Simulation summary

RS-DDH predicts that YBrClI in P-1 (-1% uniaxial strain along [010]) has a computed E<sub>g</sub>^dir of 4.148 eV. GAM predicts that Sr<sub>2</sub>Cu<sub>2</sub>CdO<sub>2</sub>Se<sub>2</sub> in I4/mmm, no. 139 has a directional harmonic mean hole mass ⟨1/m<sub>h</sub>*⟩⁻¹ of 0.704 m_e. GGA-PBEsol gives Zn3PrBi2 in P-3m1 (+3.6% biaxial strain in the (0001) plane) a lattice constant a of 5.093 Å, a lattice parameter c of 6.271 Å, a calculated density of 8.900 g/cm³, an avg. NN distance r<sub>NN</sub> of 2.981 Å, a minimum first-shell distance around Zn of 2.904 Å and a distance from Zn to its farthest first-shell neighbor of 3.367 Å. LAK gives CoRhPt<sub>4</sub> in Cmmm, no. 65 a density of states within about 0.2 eV of the Fermi energy of 0.735 states/eV per atom, a spin polarisation in the vicinity of the Fermi level of -29.93 % and a maximum local spin moment of 2.424 Bohr magnetons.